Simulation summary

- hexagonal PtPb, (20-21) face: DFT-r2SCAN work function 4.24 eV
- HfTiNbSnB5 (space group #187), (0001) face: DFT-r2SCAN work function 5.10 eV